First-principles data

Na2CuInF8 [P-1] | r2SCAN | mean electron effective mass 13.00 m_e
SrCa(OH)2Br2 [P3m1] | r2SCAN | mean electron effective mass 0.37 m_e
Ca(NH3)(H5BN)2 [No. 14] | r²SCAN+rVV10 | mean electron effective mass 1.50 m_e
BaLaBi2Se6 [No. 14] | r²SCAN+rVV10 | mean electron effective mass 0.34 m_e
K3In(IO3)6 [P-1] | r2SCAN | mean electron effective mass 1.40 m_e
Rb3Ce3ZrSe8 [No. 166] | r²SCAN+rVV10 | mean electron effective mass 1.00 m_e
InAlS3 [Cmc21] | r²SCAN+rVV10 | mean electron effective mass 0.41 m_e
K2ZnSnTe4 [I-42m] | r²SCAN+rVV10 | mean electron effective mass 0.32 m_e
SrMnTeO6 [P312] | r²SCAN+U | mean electron effective mass 8.00 m_e
Sr2Zn7F18 [No. 2] | r2SCAN | mean electron effective mass 0.50 m_e
AgTaWO6 [No. 163] | r2SCAN | mean electron effective mass 2.30 m_e
RbTbTe2 [No. 166] | r²SCAN+rVV10 | mean electron effective mass 0.48 m_e
C5H4ClNO [No. 43] | r²SCAN+rVV10 | mean electron effective mass 2.80 m_e
Li5AlS4 [No. 11] | r2SCAN | mean electron effective mass 0.51 m_e
Tl3Dy2SbTe6 [No. 12] | r²SCAN+rVV10 | mean electron effective mass 0.21 m_e
Rb4ClF3 [Cmmm] | r²SCAN+rVV10 | mean electron effective mass 0.47 m_e